DFT results

formula & symmetry & method & onset of direct absorption at 1 per μm [eV] & calculated onset above band gap [eV] & onset of direct absorption at 10 per μm [eV] & direct absorption at 589 nm [per μm] & efficiency of an ideal solar cell 0.5 μm thick by direct absorption [%] \\
\hline
SrB$_2$S$_3$O$_{13}$ & Pnma & r2SCAN shifted to the HSE06 gap & 9.45 & 0.87 & 9.73 & 0.00 & 0.0 \\